Simulation summary

| Compound | Case | Method | Remark | Result |
|---|---|---|---|---|
| Rh in place of one Si atom 5.1 Å below the Si-terminated C49-TiSi2(021) surface | axes a < c < b | r2SCAN+rVV10 on rescaled rev-vdW-DF2 geometries | the same calculation in rev-vdW-DF2 missed its lab check on pure metals; the real surface would probably be partly covered by its own adatoms | ΔE_sub (Rh from Rh(s), Si to Si(s)) 0.04 eV |
| In on Ti's site in amorphous TiSi | mean over sites | RPBE on r2SCAN geometries | not checked against measurements; a learned potential made the glass | substitutional defect formation energy (bulk In and bulk Ti reservoirs) 2.00 eV |
| single Ta_N substitution 4.8 Å below the N-terminated (10-11) surface of ε-TaN | Ta moves off-site on relaxation | BEEF-vdW on rescaled rev-vdW-DF2 geometries | the same calculation in rev-vdW-DF2 missed its lab check on pure metals; metastable, as a structure with a displaced host atom lies over 1 eV lower | energy to substitute Ta for N, with Ta from Ta(s) and N released as gaseous NH3 minus 3/2 H2 9.93 eV |
| Rh occupying a single Ru vacancy in CsCl-type RuSi, 0.2 Å below the mixed Ru–Si termination of the (110) surface | - | rev-vdW-DF2 | this method missed its lab check on pure metals | ΔE_sub (Rh from Rh(s), Ru to Ru(s)) -0.52 eV; segregation energy E_seg with respect to the same type of site at a depth of 4.2 Å (negative if this site is favoured) -0.41 eV |
| K substituting for Mo in amorphous Mo2C | mean of the per-site values | r2SCAN | not checked against measurements; a learned potential made the glass | substitutional defect formation energy (bulk K and bulk Mo reservoirs) 5.06 eV |
| Zr in place of one Ni atom in the top plane of the Ni-terminated δ-Ni2Si(100) surface | axes b < a < c | r2SCAN+rVV10 on rescaled rev-vdW-DF2 geometries | the same calculation in rev-vdW-DF2 missed its lab check on pure metals; the clean slab may be magnetic | substitution energy ΔE_sub (Zr source: solid Zr, Ni sink: bulk ferromagnetic Ni) -0.29 eV |
| stepped Ir(211) with one top-plane Ir atom replaced by Nb | - | BEEF-vdW on rescaled rev-vdW-DF2 geometries | the same calculation in rev-vdW-DF2 missed its lab check on pure metals | ΔE_sub (Nb from Nb(s), Ir to Ir(s)) -1.58 eV; segregation energy E_seg with respect to the same type of site at a depth of 4.6 Å (negative if this site is favoured) 0.23 eV |
| silicon incorporated substitutionally at one lattice site 1.7 Å into ferromagnetic nickel from its (100) surface | - | RPBE on rescaled rev-vdW-DF2 geometries | the same calculation in rev-vdW-DF2 missed its lab check on pure metals | substitution energy ΔE_sub (Si source: solid Si, Ni sink: bulk ferromagnetic Ni) -1.48 eV; segregation energy E_seg with respect to the same type of site at a depth of 5.2 Å (negative if this site is favoured) 0.02 eV |
| substitutional I impurity at a lattice site 2.3 Å beneath the (10-11) surface of Ru | - | rev-vdW-DF2 | this method missed its lab check on pure metals | substitution energy ΔE_sub (I source: HI gas minus 0.5 H2, Ru sink: solid Ru) 3.75 eV; segregation energy E_seg with respect to the same type of site at a depth of 4.4 Å (negative if this site is favoured) 0.26 eV |
| Nb substituting for W in amorphous W39Si23N38 | mean of the per-site values | r2SCAN | not checked against measurements; a learned potential made the glass | substitutional defect formation energy (bulk Nb and bulk W reservoirs) -1.36 eV |
| one Ir atom filling a single Ti vacancy 0.2 Å beneath the Si/Ti-terminated (0001) facet of Ti5Si3 | - | RPBE on rescaled rev-vdW-DF2 geometries | the same calculation in rev-vdW-DF2 missed its lab check on pure metals | ΔE_sub (Ir from Ir(s), Ti to Ti(s)) -0.65 eV; segregation energy E_seg with respect to the same type of site at a depth of 5.1 Å (negative if this site is favoured) -1.05 eV |
| Si-terminated hexagonal MoSi2(10-11) with one Mo atom 1.2 Å below the surface replaced by Mg | Mg moves off-site on relaxation | BEEF-vdW on rescaled rev-vdW-DF2 geometries | the same calculation in rev-vdW-DF2 missed its lab check on pure metals | ΔE_sub (Mg from Mg(s), Mo to Mo(s)) 1.35 eV; segregation energy E_seg with respect to the same type of site at a depth of 4.6 Å (negative if this site is favoured) -1.40 eV |
| Y substituting for Ta in amorphous TaC | mean of the per-site values | RPBE on r2SCAN geometries | not checked against measurements; a learned potential made the glass | substitutional defect formation energy (bulk Y and bulk Ta reservoirs) 0.05 eV |
| Mn in place of one Mo atom in the top plane of the Mo(111) surface | - | rev-vdW-DF2 | this method missed its lab check on pure metals | substitution energy relative to an isolated Mn atom and bulk Mo -3.96 eV; segregation energy E_seg with respect to the same type of site at a depth of 5.2 Å (negative if this site is favoured) -0.66 eV |
| substitutional Pd impurity at a lattice site 2.2 Å beneath the (111) surface of Rh | - | r2SCAN+rVV10 on rescaled rev-vdW-DF2 geometries | the same calculation in rev-vdW-DF2 missed its lab check on pure metals; the slab may have a lower magnetic state | ΔE_sub (Pd from Pd(s), Rh to Rh(s)) 0.34 eV; segregation energy E_seg with respect to the same type of site at a depth of 4.3 Å (negative if this site is favoured) 0.01 eV |
| substitutional Zr impurity at a lattice site 3.9 Å beneath the (100) surface of Pd | - | rev-vdW-DF2 | this method missed its lab check on pure metals | ΔE_sub (Zr from Zr(s), Pd to Pd(s)) -3.96 eV |
| In substituting for Ti in amorphous Ru50Ti50 | mean of the per-site values | RPBE on r2SCAN geometries | not checked against measurements; a learned potential made the glass; only 1 site gave a value | substitutional defect formation energy (bulk In and bulk Ti reservoirs) 1.12 eV |
| P substituting for Ti in amorphous Ti47N33O20 | mean of the per-site values | PBEsol on r2SCAN geometries | not checked against measurements; a learned potential made the glass | substitutional defect formation energy (bulk P and bulk Ti reservoirs) 3.61 eV |
| Sc in place of one Ti atom 1.3 Å below the Al-terminated Al3Ti(110) surface | - | rev-vdW-DF2 | this method missed its lab check on pure metals | ΔE_sub (Sc from Sc(s), Ti to Ti(s)) 0.12 eV; segregation energy E_seg with respect to the same type of site at a depth of 4.0 Å (negative if this site is favoured) -0.02 eV |
| Ge_Si in ScSi(010) (Sc-terminated, site depth 0.4 Å) | c shortest, b longest axis (c < a < b) | RPBE on rescaled rev-vdW-DF2 geometries | the same calculation in rev-vdW-DF2 missed its lab check on pure metals; run without spin, though it may be magnetic | ΔE_sub (Ge from Ge(s), Si to Si(s)) -0.06 eV |
| Ti on Ta's site in amorphous Ni50Ta50 | mean over sites | RPBE on r2SCAN geometries | not checked against measurements; a learned potential made the glass; only 2 sites gave a value | substitutional defect formation energy (bulk Ti and bulk Ta reservoirs) -0.34 eV |
| Na substituting for Pd in amorphous Pd80Si20 | mean of the per-site values | r2SCAN | not checked against measurements; a learned potential made the glass | substitutional defect formation energy (bulk Na and bulk Pd reservoirs) 0.59 eV |
| Zn substituting for W in amorphous W64B20N16 | mean of the per-site values | PBEsol on r2SCAN geometries | not checked against measurements; a learned potential made the glass | substitutional defect formation energy (bulk Zn and bulk W reservoirs) 1.01 eV |
| one Si_Ti substitutional defect at 4.2 Å depth under the TiN(100) surface | - | rev-vdW-DF2 | this method missed its lab check on pure metals; run without spin, though it may be magnetic | ΔE_sub (Si from Si(s), Ti to Ti(s)) 3.86 eV |
| one Ni atom filling a single Ti vacancy 3.1 Å beneath the Si/Ti-terminated (210) facet of TiSi | b shortest, a longest axis (b < c < a) | rev-vdW-DF2 | this method missed its lab check on pure metals | substitution energy relative to bulk Ti and ferromagnetic bulk Ni 2.10 eV; segregation energy E_seg with respect to the same type of site at a depth of 5.1 Å (negative if this site is favoured) -0.05 eV |
| V at an Nb site in a-NbN | mean of the per-site values | r2SCAN | not checked against measurements; a learned potential made the glass | substitutional defect formation energy (bulk V and bulk Nb reservoirs) 0.21 eV |
| one Pd atom filling a single Rh vacancy 0.2 Å beneath the Al/Rh-terminated (110) facet of RhAl | - | r2SCAN+rVV10 on rescaled rev-vdW-DF2 geometries | the same calculation in rev-vdW-DF2 missed its lab check on pure metals | ΔE_sub (Pd from Pd(s), Rh to Rh(s)) -0.04 eV; segregation energy E_seg with respect to the same type of site at a depth of 4.3 Å (negative if this site is favoured) -0.72 eV |
| Ta substituting for Ti in amorphous Ti38B25N37 | mean of the per-site values | r2SCAN | not checked against measurements; a learned potential made the glass | substitutional defect formation energy (bulk Ta and bulk Ti reservoirs) 1.20 eV |
| Li substituting for Zr in amorphous ZrB2 | mean of the per-site values | PBEsol on r2SCAN geometries | not checked against measurements; a learned potential made the glass | substitutional defect formation energy (bulk Li and bulk Zr reservoirs) 1.91 eV |
| Na on W's site in amorphous W39Si23N38 | mean over sites | r2SCAN | not checked against measurements; a learned potential made the glass | substitutional defect formation energy (bulk Na and bulk W reservoirs) 0.64 eV |
| one Rh atom filling a single Ru vacancy 2.1 Å beneath the Al/Ru-terminated (110) facet of RuAl | - | rev-vdW-DF2 | this method missed its lab check on pure metals | ΔE_sub (Rh from Rh(s), Ru to Ru(s)) -0.99 eV; segregation energy E_seg with respect to the same type of site at a depth of 4.2 Å (negative if this site is favoured) 0.01 eV |
| Pd_Rh substitutional defect 0.8 Å beneath the Si-terminated MnP-type RhSi(011) surface | b < a < c setting | r2SCAN+rVV10 on rescaled rev-vdW-DF2 geometries | the same calculation in rev-vdW-DF2 missed its lab check on pure metals | ΔE_sub (Pd from Pd(s), Rh to Rh(s)) 0.22 eV; segregation energy E_seg with respect to the same type of site at a depth of 3.3 Å (negative if this site is favoured) -0.23 eV |